Simulation summary

* InGa4P4As (Cm): hybrid DFT (HSE06) cell volume per atom 22 Å³/atom
* TaSiP, (100) slab, approximately 8 Å thick, indexed in the unit cell of the ordered structure: DFT (PBEsol) electronic density of states near the Fermi level (within about 0.2 eV) 0.442 states/eV per atom